DFT results

CH$_4$ adsorbed on Si(111)-(1×1)-F with monolayer F termination of the top Si atoms, coverage 0.87 per nm², intact
functional: r2SCAN+rVV10
remark: an idealized termination
shortest nonbonded distance from adsorbate H to surface F: 2.90 Å
largest change in C-H bond length on adsorption: 0.001 Å